Computed values

defect complex of an oxygen vacancy and an added hydrogen atom near the a-HfO$_{2}$/a-SiO$_{2}$ heterointerface (model 2), 1.0 Å into the a-HfO$_{2}$ from interface 1
functional: TASK
remark: one site in one model; a metastable level in HSE06; the passivant doesn't stay bonded at the defect; a nearby site is lower; a lower state of another sort isn't counted; its depth differs with its charge; the same calculation in HSE06 missed its lab check
ε(+3/+2) − E$_{VBM}$, a-HfO$_{2}$: 3.51 eV